- monoclinic hafnium dioxide in #14, W_Hf-C_O, charge -2, spin 1, on the O site with 4 Hf at a mean 2.20 Å, about C1 symmetry, nucleus: Hf with 6 O at 2.08 to 2.30 Å and 1 C at 2.10 Å, 3.88 Å from the atom with the most spin: PBEsol on HSE06 geometries net spin on the atom (in its Voronoi cell) 0.073 electrons
- 4H-silicon carbide, Be_C center, 4H polytype, charge +3, spin 1/2, on the quasi-cubic site of C, about C1 symmetry, nucleus: Si with 3 C at 1.84 to 1.93 Å and 1 Be at 2.37 Å, 3.15 Å from the atom with the most spin: DD-PBE0 on HSE06 geometries net spin on the atom (in its Voronoi cell) 0.090 electrons